We ran rev-vdW-DF2 on a cluster of 4 Ta atoms on Si(111) with each top Si atom bonded to one CH<sub>3</sub> (lowest-lying isomer found, unreacted with the support) (remark: the same calculation in r2SCAN+rVV10 missed its lab check; rests on an intact structure that is metastable against reacting with the surface) and found that its energy per metal atom referenced to the bulk phase of the metal is 3.70 eV, its average binding energy per atom of the supported cluster, free-atom reference (positive = bound) is 4.55 eV and its fragmentation energy into adsorbed clusters of 2 and 2 atoms is 7.36 eV.